First-principles data

* h-BN [P63/mmc], Si on B's site next to Si on B's site, at the measured lattice, charge +1, spin 1/2, about C1 symmetry, nucleus: B with 3 N at 1.43 to 1.46 Å, 2.63 Å from the atom with the most spin: HSE06 ¹¹B quadrupolar coupling constant CQ 3.68 MHz, electric field gradient asymmetry parameter 0.06, site spin magnetisation (Voronoi-cell integration) 0.005 electrons, site-projected net spin of p character (PAW sphere) 0.002 electrons